DFT results

Compound; Space group; Case; Method; Remark; Result
adsorbed SiH₂I₂ on unpassivated Si(100) with a p(2×2) buckled-dimer reconstruction; -; coverage 0.85 per nm², intact; rev-vdW-DF2//r²SCAN+rVV10; "the same calculation in r2SCAN+rVV10 missed its lab check; at best metastable, as a reacted form is lower in r2SCAN+rVV10"; adsorption energy, defined as E(adsorbate/surface) − E(surface) − E(free adsorbate) -0.80 eV
an isolated pair of neutral Co and Hf atoms; -; lowest electronic state found, the interaction energy over the bare nuclei's repulsion; scalar-relativistic r²SCAN; not checked against measurements; "screening function Φ(R = 0.3 Å) 0.114; screening function Φ(R = 0.35 Å) 0.0877; screening function Φ(R = 0.4 Å) 0.0675; screening function Φ(R = 0.45 Å) 0.0526; screening function Φ(R = 0.5 Å) 0.0417; screening function Φ(R = 0.6 Å) 0.0268"
an O vacancy with added NH near the interface of amorphous HfO2 on amorphous InGaZn4O7; -; 0.6 Å into the amorphous InGaZn4O7 from interface 1; hybrid DFT (HSE06); "one site in one model; the passivant doesn't stay bonded at the defect"; spin-only total magnetic moment of the supercell, charge state +4 0.00 μ_B
orthorhombic Si₂N₂O; Cmc2₁; (V(N) + Hᵢ) complex, charge -1, spin 1/2, about C1 symmetry, nucleus: Si with 1 O at 1.65 Å, 2 N at 1.75 to 1.77 Å and 1 Si at 2.52 Å, 3.11 Å from the atom with the most spin; DD-PBE0 on HSE06 geometries; "this charge is never the stable one; the isotropic part lacks core polarization"; "²⁹Si isotropic hyperfine coupling constant -379 MHz; anisotropic HF interaction constant b for ²⁹Si (defined by A∥ = a + 2b) -18.7 MHz"
aqueous C2H2O4; -; "singlet, protonated at carboxyl O ×2; ligand, in any protonation state: oxalate"; ωB97M-V/SMD//B3LYP-D4 with no outer waters; -; "most negative donor atom charge (IAO) -0.55 e; maximum hydrogen IAO charge 0.444 e"
wurtzite ZnO; P6₃mc; (Li(Zn) + Hᵢ) complex, in its lowest form at each charge; hybrid DFT (HSE06); not checked against measurements; "defect relaxation volume for q = 0 2.1 Å^3; dE_f/dε for biaxial strain in the (001) plane, tension positive, q = 0 -6 meV/%; dE_f/dε (uniaxial stress ∥ [100], tensile ε > 0, q = 0) -2 meV/%"
gaseous SnEt2⁺; -; doublet, cation of: diethyltin; ωB97X-D3(BJ); -; "Hirshfeld charge on Sn 0.77 e; net charge on each ethyl moiety from Hirshfeld population analysis 0.12 e; unpaired spin population on tin from Hirshfeld analysis 0.60; Hirshfeld spin population on each ethyl ligand 0.2"
Co(0001) whose terrace holds 1.2 Br atoms per nm²; -; etch step *CoBr + *Br → CoBr2(g) (the Co is an adatom, and takes Br from the terrace), 0.84 nm² cell; rev-vdW-DF2//r²SCAN+rVV10; not checked against measurements; reaction energy excluding product desorption 0.05 eV
wurtzite Al₀.₇₅Sc₀.₂₅N in which Ca replaces 12.5% of the cations and 4.17% of the N sites are left vacant for charge compensation; -; stress-free, one quasi-random Al30Sc12Ca6N46 cell; HSE06 on r²SCAN+rVV10 geometries; this method missed its lab check; calculated bandgap (counting any defect levels) 2.2 eV
monoclinic Ca₅Au₂; C2/c; r2SCAN structure, axes b < c < a; PBEsol + Boltzmann transport with a constant mean free path; "the same calculation in r2SCAN missed its lab check; the mean Hall coefficient's sign depends on the scattering that is assumed"; "Hall carrier concentration n_H at 295 K (from the magnitude of the mean R_H) 3.93 ×10²² cm⁻³; ratio of Hall mobility to mean free path (in nm) at 295 K 0.693 cm² V⁻¹ s⁻¹"
α-cristobalite SiO2(101) with 4.9 single silanols per nm²; -; "O atom (in Cl3H3HfO4Ta; bonded to Ta and Hf; accepting an H bond from O) of the adsorbed product of the step Ta-O-H* + HfCl4 → Ta-O-HfCl3* + HCl (earlier: TaCl5 binds at O-H and loses Cl as HCl, then H2O replaces the grafted group's Cl with OH, releasing HCl (four times)), coverage 0.61 per nm²"; HSE06 ΔSCF on r²SCAN+rVV10 geometries; "not checked against measurements; the product may have lower forms"; O 1s XPS peak shift in binding energy, referenced to O with 2 bonded H neighbours in H₂O vapour -3.45 eV
amorphous oxide with a metal composition of In:Ga:Zn = 1:2:1; -; "O atom (bonded to 2 In and 1 Ga; 3.92 Å from the defect) at interstitial H (charge +1; as a hydroxyl; nearest metals Ga at 2.4 Å, Zn at 2.7 Å, In at 2.7 Å, Ga at 2.8 Å and In at 3.0 Å)"; LAK on r²SCAN geometries; "such values missed their lab check; a learned potential made the glass"; C_Q (e²qQ/h) of ¹⁷O 4.61 MHz
bare Ag(111) substrate; -; ordered monolayer of the thiol C8H18S (R-SH → RS* + ½ H2, R = octyl); BEEF-vdW on rev-vdW-DF2 geometries; "this kind of calculation missed its lab check; without the metal adatoms that real thiolates bind"; grafting density giving the lowest per-molecule energy (of 3.97, 4.63 and 5.56) 4.63 molecules/nm²
surface reaction Si₂H₆_ads → SiH₃SiH₂_ads + H_ads on single-crystal Cu(111); -; -; harmonic transition-state theory on RPBE//rev-vdW-DF2; it probably has a faster way to split; "log₁₀(k_−1/s⁻¹), reverse step, per site with θ = 1 for each reacting adsorbate, T = 300 °C 11.8; reactive sticking coefficient at 300 °C (log10) -4.8"
bixbyite In₂O₃; -; Be(In), C2-symmetric In site, charge -1, Be relaxed off the site, no free-carrier scattering; PBEsol (partly with r²SCAN force constants) + T-matrix and Boltzmann transport; "the same calculation in r2SCAN missed its lab check on dopants that give free carriers; the defect's scattering is probably a little low"; "lattice thermal conductivity κ_L (300 K, 1e17 defects/cm³) 12.8 W/m·K; κ_ph (T = 300 K, n_def = 1 × 10¹⁸ cm⁻³) 12.8 W/m·K; lattice thermal conductivity κ_l (300 K, 1e19 defects/cm³) 12.5 W/m·K; 300 K lattice thermal conductivity at a defect density of 1E20 cm-3 10.7 W/m·K; lattice thermal conductivity at 300 K for a defect concentration of 1 × 10²¹ cm⁻³ 6.32 W/m·K"
amorphous InGaZnO4 (cooled at 3 K/ps); -; "O atom (bonded to 1 Ga and 3 Zn; 3.07 Å from the defect) at interstitial H (charge -1; as a hydroxyl; nearest metals Ga at 2.6 Å, Ga at 2.6 Å, Zn at 3.1 Å, Zn at 3.1 Å and Zn at 3.2 Å)"; DFT (r2SCAN); "not checked against measurements; a learned potential made the glass; metals trap two of the electrons, and in HSE06 such forms are almost never as stable as charge +1; includes a lasting rearrangement of the glass; without the cell's charged background, about 0.2 eV higher per unit of positive charge; with the core hole its sign may differ"; "O 1s binding energy shift in the initial-state approximation, relative to the O mean in the pristine film 0.36 eV; change in the atom's initial-state O 1s binding energy on introducing the defect 0.00 eV"
β-Si₃N₄(0001) (6.0 NH₂/nm², 6.0 NH/nm²); -; "surface N atom (bonded to H and Si, and to Si of the adsorbate; level with the adsorbate-free surface's top heavy atom) beside the adsorbed product of the step N-H* + N-Si(SiCl3)Cl2* → (N)2Si(SiCl3)Cl* + HCl (earlier: Si2Cl6 binds at N-H and loses Cl as HCl; SiCl3 = trichlorosilyl), coverage 0.67 per nm²"; r²SCAN ΔSCF on r²SCAN+rVV10 geometries; "its lab check passed, but had no case like this; the product may have lower forms"; "BE(N 1s) relative to E_vac of the surface prior to adsorption (single-line experimental calibration) 401.47 eV; N 1s BE shift from the substrate signal 1.05 eV; N 1s XPS shift due to initial-state effects, measured from the substrate's own peak 0.58 eV; final-state relaxation term in BE(N 1s) − BE(substrate N 1s) 0.47 eV"
adsorbate-free Ru(0001); -; "C atom (bonded to H and 2 C, and to 2 Ru of the surface; one of 2 alike) of intact adsorbed Pt(MeCp)Me3, coverage 0.99 per nm²"; PBEsol ΔSCF on r²SCAN+rVV10 geometries; "its lab check passed, but had no case like this; partly dissociated, with a bond stretched by over 18%; at best metastable, as a reacted form is lower"; Fermi-referenced C 1s XPS binding energy calibrated to a single measured peak 284.68 eV
the reaction Al(C2H5)2* → Al(C2H5)* + C2H5* on Al/Ir-terminated IrAl(110); -; -; harmonic transition-state theory on optB88-vdW//rev-vdW-DF2; the same calculation in rev-vdW-DF2 missed its lab check on barriers; "log10 of the forward rate constant in s⁻¹ at 200 °C 9.5; log10 of the forward rate constant in s⁻¹ at 300 °C 10.2; log10 of the forward rate constant in s⁻¹ at 400 °C 10.6; log₁₀(k_−1/s⁻¹), reverse step, per site with θ = 1 for each reacting adsorbate, T = 300 °C 5.9"
F-doped amorphous Ga-Zn-O (one F_O, Ga:Zn = 1:5); -; at an O site originally bonded to Ga at 1.80 Å, Zn at 1.89 Å, Zn at 1.98 Å; hybrid DFT (HSE06); "a learned potential made the glass; not checked against measurements; one site in one model"; "V_O filling energy per ½F₂ (charge 0 vacant, +1 occupied, ε_F at the CBM, negative if energy is released) -4.13 eV; V_O filling energy per ½F₂ (charge +2 vacant, +1 occupied, ε_F at the CBM, negative if energy is released) -5.07 eV"
electron-impact ion-pair formation from gas-phase ReO₂F giving ReO₂⁺ and F⁻; -; -; PBE0-D3(BJ)//ωB97X-D3(BJ); "not checked against measurements; a ground state's spin is unsure"; thermodynamic threshold (T = 0 K) 11.92 eV
bare monoclinic HfO2(001); -; ordered monolayer of the phosphonic acid C4H11O3P (R-PO(OH)2 → RPO3H* + H*, R = butyl, H* on a surface anion), 3.79 molecules per nm², 1 per cell; rev-vdW-DF2; "not checked against measurements; includes a rearrangement of the surface"; "per-molecule reaction energy ΔE_r (from the uncoated surface and gaseous reactant, ΔE_r < 0 favorable) -3.64 eV; reaction energy per unit area relative to the uncoated surface and gas-phase molecules (negative = favorable) -13.8 eV/nm²"
gaseous InMe2(NCO); -; name: (isocyanato)dimethylindium; ωB97M-V//ωB97X-D3(BJ); -; "In 5p weight in the excess-electron MO of the relaxed anion 44 %; In 5s weight in the excess-electron MO of the relaxed anion 24 %; C 2p weight in the excess-electron MO of the relaxed anion 13 %; H 1s weight in the excess-electron MO of the relaxed anion 4 %; residual weight of the relaxed anion's extra-electron orbital after projecting out the occupied free-atom shells 8 %; √⟨r²⟩ of the excess-electron orbital at the anion's equilibrium structure 2.2 angstrom"
gas-phase reaction [Ag(OH)]2 → 2 Ag(OH); -; -; PBE0-D3(BJ); not checked against measurements; "ΔH_diss at 298 K 163.5 kJ mol⁻¹; reaction entropy at a temperature of 298 K and a pressure of 1 bar 157 J/(mol K)"
nickel (111) surface with adsorbed OH; -; 0.85 nm² cell; optB88-vdW//rev-vdW-DF2; not checked against measurements; "integral formation energy per adsorbate at 1.2 nm⁻², H₂O(g)/H₂(g) references -0.42 eV; integral formation energy per adsorbate at 4.7 nm⁻², H₂O(g)/H₂(g) references -0.32 eV; integral formation energy per adsorbate at 7.1 nm⁻², H₂O(g)/H₂(g) references -0.27 eV; integral formation energy per adsorbate at 9.4 nm⁻², H₂O(g)/H₂(g) references -0.22 eV"
cubic AuAl₂; Fm3̄m; O substituting for Al in an off-center position; LAK + defect scattering theory; "not checked against measurements; a host atom left its site as it relaxed; spin-orbit coupling would change it"; residual resistivity increase per at.% of defects, dilute limit 18.1 μΩ cm per at.%
gas-phase reaction MoCl4(OH) → MoCl3(OH) + Cl; -; -; a collision-limit estimate on PBE0-D3(BJ); not checked against measurements; "upper-bound log10 k(p→∞) at 200 °C, with k in s⁻¹ -6.7; upper-bound log10 k(p→∞) at 300 °C, with k in s⁻¹ -2.5; upper-bound log10 k(p→∞) at 400 °C, with k in s⁻¹ 0.4"
fluorinated β-Ga₂O₃(010), θ(F) = 11.6 nm⁻²; -; ligand transfer F* + Zn(C2H5)2 → C2H5* + ZnF(C2H5), which hands C2H5 to a top Ga atom (originally bonded to 3 F and 2 O), 1.37 nm² cell; ωB97M-V//r²SCAN+rVV10; "not checked against measurements; the surface is metastable, as it has a lower form"; reaction energy from the separated reactants to the separated products, in the surface's lowest form found -0.26 eV
SiBr(CH₃)₂ adsorbed on the W(110) surface; -; -; r²SCAN+rVV10//rev-vdW-DF2; "the same calculation in rev-vdW-DF2 missed its lab check; some starts fell apart, so it may be short-lived"; formation energy referenced to gas-phase CH₄, SiH₄, HBr and H₂ 0.08 eV
gas-phase ligand exchange WH2Cp2 + Zn(C2H5)2 → WH(C2H5)Cp2 + ZnH(C2H5); -; -; transition-state theory with Eckart tunneling on PBE0-D3(BJ)//ωB97X-D3(BJ); "not checked against measurements; part of the path wasn't followed, so the barrier may be higher"; "log₁₀ of the second-order rate constant (cm³ molecule⁻¹ s⁻¹) in the infinite-pressure limit at 100 °C -33.3; log₁₀ of the second-order rate constant (cm³ molecule⁻¹ s⁻¹) in the infinite-pressure limit at 200 °C -29.7; log₁₀ of the second-order rate constant (cm³ molecule⁻¹ s⁻¹) in the infinite-pressure limit at 300 °C -27.3; log₁₀ of the second-order rate constant (cm³ molecule⁻¹ s⁻¹) in the infinite-pressure limit at 400 °C -25.6"
gaseous TaF2(NH2); -; name: amidodifluorotantalum; ωB97M-V//ωB97X-D3(BJ); -; energy change of the cation on relaxation from the neutral geometry -0.10 eV
Ir(111) surface carrying 1.3 adsorbed hydrogen atoms per nm², with no termination before adsorption; -; 0.76 nm² cell; r²SCAN+rVV10; this method missed its lab check on level shifts; "electronic work function 5.62 eV; work-function difference, modified minus unmodified surface -0.03 eV"